(101) surface of α-cristobalite SiO<sub>2</sub> bearing 2.4 trimethylsiloxy and 2.4 OH groups per square nanometer, B atom (in BCl2; bonded to 2 Cl, and to C of the surface) of reacted BCl3 (split into CH3BCl2 (with CH3 from the slab, with no bond to the surface) and Cl (on Si)), coverage = 0.61/nm2
functional: r2SCAN ΔSCF on r2SCAN+rVV10 geometries
remark: not checked against measurements; one of several forms of this termination; other products may be lower; less sure, as electrons probably drifted into a level that the hole pulls down
B 1s chemical shift referenced to the boron atom bonded to 3 Cl in the free BCl<sub>3</sub> molecule: -2.65 eV
screening term in ΔE<sub>B</sub>(B 1s) relative to B bound to 3 Cl in BCl<sub>3</sub>(g): -0.54 eV

c-BN, O dopant on a N site complexed with a H interstitial, charge 0, atom: B with 1 H at 1.11 Å and 3 N at 1.54 Å, 1.1 Å from the defect
functional: PBEsol ΔSCF on r2SCAN geometries
remark: such values missed their lab check, which had only other elements
B 1s core-level binding energy shift from the defect-free crystal: -1.49 eV